AuC2GaTi4 [P-6m2]
functional: PBEsol
bulk elastic modulus: 163 GPa